cubic CrGa (Pm-3m) was studied in r²SCAN, where its DOS near EF (about ±0.4 eV) equals 0.357 states/eV per atom and its maximum spin magnetic moment on a single atom equals 3.659 μB.

Pd3Ag6Sn2Bi (P3m1) was studied in HSE, where its DOS near EF (about ±0.4 eV) equals 0.243 states/eV per atom.

rhombohedral MnPt7 (R-3m) was studied in OFR2 (remark: doubtful), where its DOS near EF (about ±0.4 eV) equals 1.007 states/eV per atom.

trigonal LaN2Ru (P3_121) (in the unit cell of LaFeN2) was studied in OFR2, where its DOS near EF (about ±0.4 eV) equals 0.613 states/eV per atom.

V6Ru7 (R-3m) (+1.5% uniaxial strain along [0001], other dimensions held) was studied in GGA-PBEsol, where its DOS near EF (about ±0.4 eV) equals 1.069 states/eV per atom, its E_strained − E_unstrained equals 3.666 meV per atom and its uniaxial tensile stress (negative in compression) equals 6.442 GPa.

Within GGA-PBEsol, cubic Ba2MnNbO6 (Fm-3m) (AFM, alternating (001) planes) is found to have a DOS near EF (about ±0.4 eV) of 0.193 states/eV per atom, a maximum spin magnetic moment on a single atom of 3.522 μB and an energy relative to the FM-initialized state of -35.77 meV per Mn atom.

cubic Ag3O4Sb (P-43n) was studied in vdW-DF3-opt2, where its DOS near EF (about ±0.4 eV) equals 0.407 states/eV per atom.

Sc4Hf2TlIn (P4/mmm) (+0.75% biaxial strain in the (001) plane) was studied in HSE12s, where its DOS near EF (about ±0.4 eV) equals 0.815 states/eV per atom, its E_strained − E_unstrained equals 0.339 meV per atom and its half-trace of the in-plane stress tensor (compression negative) equals 0.432 GPa.